Calculated properties

At the LDA level, the (110) chalcopyrite copper indium selenide surface (8.2 Å slab) shows a calculated bandgap energy of 0.73 eV. Experimentally, bulk CuInSe2 (chalcopyrite, I-42d) has a band gap of 1.02 eV.